## Ti$_4$CN (I$\bar{4}$m2)
PBE results
density of states within about 0.2 eV of the Fermi level: 0.525 states/eV per atom

## NbWCO (Pmma)
r2SCAN results
density of states within about 0.2 eV of the Fermi level: 0.484 states/eV per atom

## Ta$_3$W$_4$Ag (Pm), -0.5% uniaxial strain along [010]
PBEsol results
density of states within about 0.2 eV of the Fermi level: 0.719 states/eV per atom

## SnGePb$_4$ (P3m1), at 1.5 GPa
PBEsol results
density of states within about 0.2 eV of the Fermi level: 0.216 states/eV per atom